DFT results

cubic Mg6O8Ti (Fm-3m) / r2SCAN meta-GGA / average volume per atom 10.0 Å³/atom
orthorhombic Al6Fe6Sc (Immm) / r²SCAN, from the Fermi surface / mean intraband plasma frequency 3.37 eV
monoclinic GeSbSe (C2/m), (100) facet / the study of adsorption in HSE06+D4 (starting from r²SCAN+rVV10's structures) / O adsorption energy (HSE06+D4) 1.08 eV / S adsorption energy (HSE06+D4) 0.85 eV / HSE06+D4 adsorption energy difference (O minus S) 0.226 eV
tetragonal Cd2SeTe (I-42d) / HSE06 hybrid DFT / theoretical minimum vertical gap between the valence and conduction bands 1.41 eV / theoretical Eg^SOC 1.20 eV / density 5.60 g cm⁻³ / decomposition energy ΔEd (compound minus competing phases) 9 meV per atom
K2HgGeTe4 (I-42m) / r2SCAN meta-GGA / E_form -0.64 eV/atom
Mo2RuB2 (Pnnm), (021) surface / r2SCAN meta-GGA / E_vac − EF 4.22 eV
cubic BrK3O (Pm-3m) / r2SCAN meta-GGA / density 2.53 g cm⁻³ / decomposition energy ΔEd (compound minus competing phases) 2 meV per atom / cohesive energy 2.85 eV/atom
monoclinic F13Hf2Na5 (C2/m) / HSE06 hybrid DFT / theoretical minimum vertical gap between the valence and conduction bands 9.04 eV
tetragonal Br23H32IN8Te4 (P4mm) / HSE06+D3 / net magnetic moment μ 0.00 μ_B/atom
Pd6CdZn3 (P21/m) / r2SCAN meta-GGA / average volume per atom 14.7 Å³/atom
monoclinic CN6Si4Y2 (P21/c), site: Y1 / r²SCAN+U ΔSCF, scaled to measurement / Ce³⁺ 4f→5d_1 excitation energy 2.55 eV / 5d-to-4f radiative transition energy of trivalent cerium 2.06 eV
tetragonal CuHfSi (I4/mmm) / r2SCAN meta-GGA / theoretical electronic band gap 0.00 eV